## a-InGaZnO4 (6.9 OH/nm²), surface O atom (bonded to Ga and In, and to In of the adsorbate; 0.5 Å below the adsorbate-free surface's top heavy atom) beside the adsorbed product of the step O-H* + In(acac)3 → O-In(acac)2* + Hacac, adsorbed at a surface density of 0.86 × 10¹⁴ per cm²
r²SCAN on r²SCAN+rVV10 geometries results
remark: one small patch, and a learned potential made the glass; the surface is metastable, as it has a lower form; the product may have lower forms
Bader effective charge of oxygen in the ground state: -1.25 e
net Bader charge of the core-ionized oxygen atom, core-hole charge included: -0.77 e

## polar o-Hf0.5Zr0.5O2 (Pca2_1) with a cation sublattice that is 12.5% W and 6.25% vacant, the vacancies compensating the W, stress-free, Zr14Hf12W4O64 SQS supercell, one configuration
PBEsol results
remark: not checked against measurements; the polar phase is strongly distorted; uncertain, as one strain is very soft
bulk modulus (Voigt–Reuss–Hill average): 149 GPa
G_VRH: 65 GPa

## bare TiN(100), MoOCl4 adsorbed on a full inhibitor layer of aniline (bound by aniline → C6H6N* + ½ H2; 4.5 per nm²), 1.78 nm² cell
transition-state theory on optB88-vdW//r²SCAN+rVV10 results
remark: not checked against measurements; its electronic state is in doubt; the adsorbed precursor is ionized, so this holds only at about one per cell; with estimated vibrations
Arrhenius activation energy Ea,des for desorption of the intact molecule, T = 400 °C: 1.23 eV
log10 of the molecular desorption rate constant in s⁻¹ at 250 °C: 4.7
log10 of the molecular desorption rate constant in s⁻¹ at 400 °C: 7.4
log10 of the molecular desorption rate constant in s⁻¹ at 550 °C: 9.0

## AgPd5P [P4/mmm], single-crystalline, specularity parameter p = 0, average over crystal orientations
PBEsol + a Boltzmann size-effect model results
remark: not checked against measurements; its bulk resistivity comes from a calculation that missed its lab check
295 K resistivity of a 5 nm-thick film: 20.8 micro-ohm cm
295 K resistivity of a 10 nm-thick film: 15.3 micro-ohm cm
295 K resistivity of a 20 nm-thick film: 12.3 micro-ohm cm
295 K resistivity of a 50 nm-thick film: 10.4 micro-ohm cm

## bond-breaking step that turns adsorbed CH2CCH into adsorbed CHCCH plus hydrogen adatom on Ni/Si-terminated NiSi(111)
optB88-vdW//rev-vdW-DF2 results
remark: not checked against measurements
ΔEr (each adsorbed species calculated separately): -0.09 eV

## Si, Zn_{Si}–Fe_{i} complex, q = -1, S = 3/2, approximately C_3v symmetry
PBEsol on HSE06 geometries results
total spin population on the Fe atoms: 2.24 electrons
total spin population on the Si atoms: 0.66 electrons
total spin population on the Zn atoms: 0.10 electrons

## C [Fd-3m], Fe_{C}, total spin moment of 1 μB in the +1 charge state and 0 μB in the 0 charge state
DD-r²SCAN results
remark: such values missed their lab check
reorganization energy in charge state +1, from the optimized geometry of charge state 0: 0.07 eV
SHR in charge state +1, from the geometry of charge state 0: 0.57
1D effective phonon energy ħΩ, charge +1, +1/0 CCD: 118 meV
reorganization energy in charge state 0, from the optimized geometry of charge state +1: 0.07 eV
SHR in charge state 0, from the geometry of charge state +1: 0.58
1D effective phonon energy ħΩ, charge 0, +1/0 CCD: 122 meV

## gas-phase reaction Hf(CH3O)(MeCp)2(CH3) + SiH3OH → Hf(OSiH3)(MeCp)2(CH3) + CH3OH, second reactant: a molecular model of a lone silanol, in its smallest model; surface modeled: silica
ωB97M-V//ωB97X-D3(BJ) results
remark: not checked against measurements
reaction enthalpy ΔHr (298 K): -25.0 kJ/mol
ΔGr at 1 bar and 100 °C: -21.5 kJ/mol
ΔGr at 1 bar and 200 °C: -20.3 kJ/mol
ΔGr at 1 bar and 300 °C: -19.0 kJ/mol
ΔGr at 1 bar and 400 °C: -17.6 kJ/mol